DFT results

bare AlAs(110) surface, neutral Cd atom on Al's site, in-plane supercell area 1.36 nm²
functional: r2SCAN+rVV10
Bader charge of the Cd atom in the top atomic layer: 0.51 e
Bader charge of Cd in the second atomic layer: 0.50 e
third-layer Cd Bader charge: 0.52 e
q(Cd), Bader, 4th atomic layer: 0.53 e
QTAIM charge of the Cd atom in the sixth atomic layer: 0.53 e